Calculations on a 5-atom Sn cluster on β-Si3N4(10-10) with 4.5 NH2 and 4.5 NH per nm² (lowest form found, unreacted with the surface) with PBEsol (remark: the same calculation in r2SCAN+rVV10 missed its lab check) yield an energy cost of dividing into two surface-bound clusters with 3 and 2 atoms of 3.12 eV.